First-principles data

ωB97M-V/SMD//B3LYP-D4 gives the intermediate in the aqueous cleavage of the In-O bond of In(OH)2(H2O)-OSn(OH)3 (a cluster model of an oxide of In, Ga, Zn or Sn, such as IGZO or ITO) by F⁻ (3 further explicit waters, etchant at 1 mol/L, a path on which the metal first binds the new group; at this point: with the bond whole and a new group other than water on the metal) a WBI of the In–O bond to the leaving group of 0.38, an IAO-derived charge of the indium center of 1.62 e, a net atomic charge of the leaving O from IAO population analysis of -0.88 e and a Wiberg bond index (WBI) for the new In-F bond of 0.38.